DFT results

compound & symmetry & theory & optical reflectivity R at 450 nm [%] & optical reflectivity R at 550 nm [%] & optical reflectivity R at 633 nm [%] & optical reflectivity R at 650 nm [%] \\
\hline
Pd2PtAg6 & C2/m, #12 & DFT (r2SCAN) & 53 & 58 & 60 & 60 \\
Ca3Cu2In7 & R-3m, #166 & DFT (r2SCAN) & 62 & 63 & 66 & 66 \\
Y2NiRu & Amm2, #38 & DFT (r2SCAN) & 55 & 57 & 56 & 56 \\
Nb2FeAl3 & P63/mmc, #194 & DFT (r2SCAN) & 53 & 53 & 54 & 54 \\
In12Bi3Sb & P4/mmm & r2SCAN+rVV10 & 78 & 79 & 83 & 83 \\
BaLaGa & P4/nmm, #129 & DFT (r2SCAN) & 63 & 51 & 50 & 51 \\
YHfRu2 & P4/mmm, #123 & DFT (r2SCAN) & 40 & 47 & 53 & 54 \\
BiAlS & C2/m, #12 & r2SCAN+rVV10 & 32 & 48 & 48 & 48 \\
BiPd2Se3 & P-3m1, #164 & DFT (r2SCAN) & 56 & 58 & 60 & 61 \\
TiV4W3 & P4/mmm, #123 & DFT (r2SCAN) & 54 & 53 & 55 & 55 \\
RuCuZn6 & Cmmm, #65 & DFT (r2SCAN) & 50 & 48 & 54 & 54 \\
LaPd4Au & Cmmm, #65 & DFT (r2SCAN) & 56 & 60 & 60 & 60 \\
LaCuZn3 & P63/mmc, #194 & DFT (r2SCAN) & 59 & 59 & 63 & 65 \\
Au2InGaSe4 & I-4, #82 & r2SCAN+rVV10 & 28 & 30 & 36 & 36 \\
ScHf2Al9 & P4/mmm, #123 & DFT (r2SCAN) & 53 & 51 & 47 & 47 \\
Sr2Pt3AgZn4 & P-4m2, #115 & DFT (r2SCAN) & 51 & 64 & 65 & 64 \\
CaMgZn2Ga2 & P-3m1, #164 & DFT (r2SCAN) & 65 & 59 & 58 & 58 \\
PdAu2Ge4 & P2/m, #10 & DFT (r2SCAN) & 61 & 65 & 65 & 65 \\
Y2RuAlC & P4/mmm, #123 & DFT (r2SCAN) & 56 & 49 & 50 & 50 \\
YRhZn2 & Cmcm, #63 & DFT (r2SCAN) & 53 & 57 & 64 & 65 \\
La4SnBi2Se & P2/m, #10 & r2SCAN+rVV10 & 36 & 35 & 34 & 34 \\
Y2CoCuC & P4/mmm, #123 & DFT (r2SCAN) & 47 & 44 & 44 & 44 \\
Y5Sn3S & P63/mcm, #193 & DFT (r2SCAN) & 44 & 45 & 46 & 45 \\
Mo3As7 & Im-3m, #229 & DFT (r2SCAN) & 56 & 53 & 48 & 47 \\
Mn2ZrNbO8 & Cmmm, #65 & r2SCAN+U & 22 & 25 & 20 & 19 \\
HfPd14Zn & P4/mmm, #123 & DFT (r2SCAN) & 57 & 61 & 66 & 66 \\
LaTa2Ru3 & P4/mmm, #123 & DFT (r2SCAN) & 54 & 55 & 57 & 57 \\
La6SiP2Te3 & C2/m & r2SCAN+rVV10 & 32 & 28 & 23 & 23 \\
CaMgZn & P4/nmm, #129 & DFT (r2SCAN) & 65 & 76 & 79 & 79 \\
Nb2Rh3Zn & P4/mmm, #123 & DFT (r2SCAN) & 56 & 61 & 61 & 62 \\
Cu2AuGeSe4 & I-42m, #121 & DFT (r2SCAN) & 26 & 23 & 27 & 28 \\
Pd8Ga2Sn & Immm, #71 & DFT (r2SCAN) & 60 & 64 & 63 & 63 \\